Calculations on BHF* dissociation to BH* + F* at the (321) surface of molybdenum with rev-vdW-DF2 yield a B–F distance in the transition state, breaking bond of 1.90 Å, an imaginary frequency of the transition state (magnitude, rigid slab) of 281 cm^-1, a total net Bader charge of the adsorbed species in the TS geometry of -1.11 e and a zero-point energy correction to the forward activation energy of -0.03 eV.
Calculations on adsorbed BF + adsorbed H → adsorbed HF + adsorbed B over Ir(211) with rev-vdW-DF2 yield a B–F distance in the transition state, breaking bond of 2.01 Å, a d_TS(F-H), forming bond of 0.97 Å, an imaginary frequency of the transition state (magnitude, rigid slab) of 94 cm^-1, a total net Bader charge of the adsorbed species in the TS geometry of 0.34 e and a zero-point energy correction to the forward activation energy of 0.03 eV.